crystal	case	theory	remark	Al 2p3/2 binding energy (referenced to the vacuum level of the adsorbate-free surface, calibrated to one measured line) [eV]
bare α-Al2O3(0001)	surface Al atom (bonded to 3 O, and to C of the adsorbate; 0.4 Å above the adsorbate-free surface's top heavy atom) beside intact adsorbed ZnEt2, coverage 0.73 per nm²	r²SCAN ΔSCF on r²SCAN+rVV10 geometries	its lab check passed, but had no case like this; its calibration, in a metal, may not carry over; at best metastable, as a reacted form is lower	78.59